Computed values

[RPBE] fluorine adatom on a clean cobalt (0001) surface, 1.19 adsorbates per nm²: minimum F-Co distance between adsorbate F and surface Co = 2.10 Å